r²SCAN predicts that tetragonal GaMn2Po (P4/nmm, tetragonal) has a magnetic moment per atom of 0.00 μB per atom.
r²SCAN predicts that MoH2F8 (P1) has a magnetic moment per atom of 0.00 μB per atom.
r2SCAN+rVV10 predicts that monoclinic SnGa2O3 (C2/m, monoclinic) has a magnetic moment per atom of 0.00 μB per atom.
r²SCAN predicts that tetragonal Cr25Ge3 (P-4m2, tetragonal) has a magnetic moment per atom of 0.07 μB per atom.
r2SCAN+rVV10 predicts that TbInSb2 (P63/mmc) (remark: 4f moments left out) has a magnetic moment per atom of 0.00 μB per atom.
r²SCAN predicts that orthorhombic Th4Sr2H13 (Pmmm, orthorhombic) has a magnetic moment per atom of 0.00 μB per atom.
r²SCAN gives Ti6MnSb (Pm-3) a magnetic moment per atom of 0.34 μB per atom.
r²SCAN gives florenskyite (FeTiP) a magnetic moment per atom of 0.00 μB per atom.